First-principles data

delafossite copper(I) aluminate (R-3m)
functional: r2SCAN
magnetic moment: 0.00 μB/atom

CaYPt$_2$ (Fm-3m)
functional: r2SCAN
magnetic moment: 0.00 μB/atom

Ra$_3$CoScO$_6$ (Aea2)
functional: r2SCAN
largest atomic moment: 2.57 μB
magnetisation: 0.00 T
lead of parallel spins over the best other order: -117.6 meV per magnetic atom

Y$_6$WO$_{12}$ (R-3)
functional: HSE06
calculated least direct gap: 4.63 eV

Ca$_3$Au$_2$ (R-3)
functional: PBE
formation energy: -0.72 eV/atom

Ga2O3, doped with 10^19.3 cm⁻³ Mg, grown at 750 °C with anion share 1 and 10^0 bar of hydrogen
functional: our DFT code (r2SCAN)
remark: hydrogen from H2 or its compound with the anion, whichever gives it the lower chemical potential
acceptor level: 0.385 eV

potassium tin trichloride (KSnCl$_3$) (P2$_1$2$_1$2$_1$)
functional: r2SCAN
electronic permittivity by r2SCAN: 3.42

LiAgO2 (Cmme)
functional: r2SCAN+rVV10
calculated band gap: 0.91 eV

1000 °C-grown GaP + 10% InP alloy (anion share 0.45, Be dopant at 10^19.1 atoms/cm³)
functional: VASP (PBEsol with hybrid band edges)
supersaturation: -0.209 eV

rhombohedral Li2PtCl6 (R-3, rhombohedral)
functional: HSE06+D3
calculated band gap: 3.57 eV

Ca$_2$LuNbO$_6$ (P2$_1$/c)
functional: r2SCAN
formation energy: -3.40 eV/atom

NdPdAs (P63/mmc)
functional: r2SCAN
remark: 4f moments left out
magnetic moment: 0.00 μB/atom

aluminum oxide bromide (AlOBr) (Pca2$_1$)
functional: r2SCAN+rVV10
density: 3.42 g/cm³
energy above competing phases: 29 meV/atom
cohesive energy: 5.09 eV/atom

Ra$_3$Y$_2$O$_5$Se (P4/mmm)
functional: r2SCAN
binding energy of a hydrogen-like donor: 4.12 meV
orbital radius of a hydrogen-like donor: 39.6 Å
static permittivity that screens a point charge: 44.6

TbRhTl (P-62m)
functional: r2SCAN
density: 11.97 g/cm³
energy above competing phases: -20 meV/atom
states at Fermi level: 0.57 per eV per atom

Hf$_2$P$_3$Se (P4/nmm)
functional: r2SCAN+rVV10
formation energy: -1.12 eV/atom

YZr$_4$Si$_3$ (Cmcm)
functional: r2SCAN
volume: 20.2 Å³/atom

RbSiN2H (Cmce)
functional: r2SCAN+rVV10
formation energy: -0.80 eV/atom

OsRh$_6$Ir$_4$ (C2/m)
functional: r2SCAN
volume: 13.9 Å³/atom

Sr$_2$ScRh$_3$ (0 0 1) surface (Immm)
functional: r2SCAN
surface energy: 0.37 J/m2

CoRh$_3$Ir$_2$P$_3$ (P4/nmm)
functional: r2SCAN
density: 11.45 g/cm³
energy above competing phases: 26 meV/atom
cohesive energy: 5.68 eV/atom
states at Fermi level: 0.33 per eV per atom

Cs2CdSiO4 (I-4)
functional: r2SCAN
magnetic moment: 0.00 μB/atom

NbIO$_6$ (11-20) surface (R-3)
functional: band alignment in G0W0 (on r2SCAN's bands)
ionisation energy by G0W0: 9.37 eV
electron affinity by G0W0 at the most stable face: 6.01 eV

PaCoSi$_3$ (I4mm)
functional: r2SCAN
volume: 15.3 Å³/atom